First-principles data

At the HSE06 level, Cl8In6Mn in #148 shows a theoretical E_g^dir of 3.14 eV.